Computed values

With GGA-PBEsol, we obtain for W-doped Rh(111) with 0.25 ML W substituted in the surface layer (remark: the added element's arrangement is assumed) a workfunction of 5.32 eV.

With r²SCAN+rVV10//rev-vdW-DF2, we obtain for a (102)-oriented surface of MoSi2 (moly disilicide) (I4/mmm) (outer planes as cut: Si/Mo/Si/Si at depths of 0.0/0.4/0.9/1.2 Å, axes: 3.2 × 3.2 × 7.9 Å) (remark: not checked against measurements) a workfunction of 4.81 eV. Experiment gives MoSi2 (I4/mmm) a work function of 4.5 eV.